DFT results

Calculations on CH2CCH* → CHCCH* + H* on Ru(10-11) with rev-vdW-DF2 (remark: not checked against measurements) yield a reaction energy at infinite separation of the adsorbed species of -0.41 eV.
With rev-vdW-DF2, we obtain for Si2H6(ads) → SiH3SiH2(ads) + H(ads) on Mo(110) at a N(CH3)2 precoverage of 4.5 nm⁻² (supercell area of 1.12 nm²) (remark: not checked against measurements; it may split as it lands; the layer rearranges into a higher form than its reference, and a lower one may exist; an adsorbed state may be short-lived) a reaction energy at infinite separation of the adsorbed species of -1.82 eV.